At the DFT-PBE level, a neutral gallium-site vacancy (site 2 of 3) in Al2Ga3InN6 (P3m1) (36-atom cell) shows a mean outward shift of the defect site's first shell of neighbours of 0.249 Å and a largest shift of a host atom of 0.266 Å. At the DFT-PBEsol level, a neutral zinc-on-cadmium antisite (site 2 of 2) in CdO3Zn2 (Cm) (36-atom cell) shows a mean outward shift of the defect site's first shell of neighbours of -0.183 Å and a largest shift of a host atom of 0.195 Å. At the DFT-PBE level, a neutral barium-site vacancy in BaCa2OPb (P4/mmm) (30-atom cell) shows a mean outward shift of the defect site's first shell of neighbours of 0.019 Å and a largest shift of a host atom of 0.596 Å. At the DFT (r2SCAN) level, a neutral titanium-site vacancy in MgO4Ti2 (I41/amd) (28-atom cell) shows a mean outward shift of the defect site's first shell of neighbours of 0.161 Å and a largest shift of a host atom of 0.230 Å. At the DFT (r2SCAN) level, a neutral oxygen-site vacancy (site 2 of 2) in AlGaO3 (R32) (40-atom cell) shows a mean outward shift of the defect site's first shell of neighbours of -0.023 Å and a largest shift of a host atom of 0.124 Å. At the DFT-PBEsol level, a neutral carbon-site vacancy (next to 4 V and 2 Zr) in C2VZr (P4/mmm) (under +1.5% of biaxial strain in the (001) plane, 32-atom cell) shows a mean outward shift of the defect site's first shell of neighbours of 0.175 Å and a largest shift of a host atom of 0.268 Å. According to DFT (r2SCAN), a neutral nitrogen-site vacancy in ordered Al0.75In0.25N (P-43m) (32-atom cell) has a mean outward shift of the defect site's first shell of neighbours of -0.001 Å and a largest shift of a host atom of 0.445 Å. At the DFT-PBEsol level, a neutral silicon-site vacancy (next to 2 Ge and 2 Si) in Ge2Si (C2/m) (36-atom cell) shows a mean outward shift of the defect site's first shell of neighbours of -0.529 Å and a largest shift of a host atom of 1.979 Å. According to DFT-PBEsol, a neutral titanium-site vacancy in IrO4Ti (Cmmm) (24-atom cell) has a mean outward shift of the defect site's first shell of neighbours of 0.154 Å and a largest shift of a host atom of 0.199 Å. At the PBE+D3(BJ) level, a neutral gallium-site vacancy (site 4 of 4) in ordered GaTe0.25Se0.5S0.25 (P3m1) (32-atom cell) shows a mean outward shift of the defect site's first shell of neighbours of -0.219 Å and a largest shift of a host atom of 1.127 Å. According to DFT-PBE, a neutral carbon-on-silicon antisite in ordered Sn0.5Si0.5C (P-4m2) (32-atom cell) has a mean outward shift of the defect site's first shell of neighbours of -0.239 Å and a largest shift of a host atom of 0.239 Å. At the DFT (r2SCAN) level, a neutral Na vacancy in KNaSbNbO6 (F-43m) (40-atom cell) shows a mean outward shift of the defect site's first shell of neighbours of 0.057 Å and a largest shift of a host atom of 0.057 Å. According to DFT-PBEsol, a neutral silicon-site vacancy in GeN2OSi (Cm) (under -2.25% of biaxial strain in the (100) plane (on the ordered crystal's own axes), 30-atom cell) has a mean outward shift of the defect site's first shell of neighbours of -0.061 Å and a largest shift of a host atom of 0.500 Å. According to DFT (r2SCAN), a neutral nitrogen-site vacancy (site 4 of 6) in ordered Sc0.5In0.5N (P3m1) (36-atom cell) has a mean outward shift of the defect site's first shell of neighbours of 0.096 Å and a largest shift of a host atom of 0.100 Å. At the rev-vdW-DF2 level, a neutral Mo vacancy in 2H-MoS2 (P63/mmc) (24-atom cell) shows a mean outward shift of the defect site's first shell of neighbours of -0.008 Å and a largest shift of a host atom of 0.030 Å. At the DFT (r2SCAN) level, a neutral antimony-on-ruthenium antisite in Ru3Sb (Pm-3m) (32-atom cell) shows a mean outward shift of the defect site's first shell of neighbours of 0.045 Å and a largest shift of a host atom of 0.188 Å. At the PBE+D3(BJ) level, a neutral tungsten-on-molybdenum antisite (site 1 of 2) in ordered W0.5Mo0.5Se1.75Te0.25 (P3m1) (36-atom cell) shows a mean outward shift of the defect site's first shell of neighbours of 0.002 Å and a largest shift of a host atom of 0.004 Å. At the DFT-PBEsol level, a neutral antimony-on-tin antisite in CdSb2Sn (P3m1) (36-atom cell) shows a mean outward shift of the defect site's first shell of neighbours of 0.055 Å and a largest shift of a host atom of 0.103 Å. At the DFT (r2SCAN) level, a neutral C-on-Al antisite in Ta3AlC2 (P63/mmc) (48-atom cell) shows a mean outward shift of the defect site's first shell of neighbours of -0.057 Å and a largest shift of a host atom of 0.122 Å. At the DFT (LDA) level, a neutral Si vacancy in Ge3Si (P63mc) (32-atom cell) shows a mean outward shift of the defect site's first shell of neighbours of -0.298 Å and a largest shift of a host atom of 0.675 Å. At the DFT-PBEsol level, a neutral carbon-site vacancy in CHfN3Zr3 (Amm2) (32-atom cell) shows a mean outward shift of the defect site's first shell of neighbours of 0.075 Å and a largest shift of a host atom of 0.112 Å. According to DFT (r2SCAN), a neutral titanium-site vacancy in C6HfSi3Ti2 (P31m) (36-atom cell) has a mean outward shift of the defect site's first shell of neighbours of -0.008 Å and a largest shift of a host atom of 0.240 Å. According to DFT-PBEsol, a neutral magnesium-site vacancy (6-fold site) in ordered Mg0.5Zn0.5 (P63/mmc) (36-atom cell) has a mean outward shift of the defect site's first shell of neighbours of -0.170 Å and a largest shift of a host atom of 0.174 Å. At the DFT-PBEsol level, a neutral Al vacancy in Ga3AlAs4 (I222) (under +0.5% of biaxial strain in the (100) plane, 32-atom cell) shows a mean outward shift of the defect site's first shell of neighbours of -0.243 Å and a largest shift of a host atom of 0.249 Å.